a-InGaZnO4, In atom (with a share of the trapped electrons; neighbours O at 2.09, 2.21, 2.28 and 2.36 Å; nearest metal Zn at 2.52 Å; 2.92 Å from the defect) at interstitial H (charge -1; as a hydroxyl; nearest metals Zn at 2.6 Å, Ga at 2.7 Å, In at 2.7 Å, Zn at 2.8 Å and Ga at 2.8 Å); HSE06 on r2SCAN geometries (remark: such values missed their lab check, which had only other elements; a learned potential made the glass; metals trap two of the electrons, and in HSE06 such forms are almost never as stable as charge +1); nuclear quadrupole interaction constant C_Q(¹¹⁵In) -379 MHz; EFG asymmetry parameter η 0.33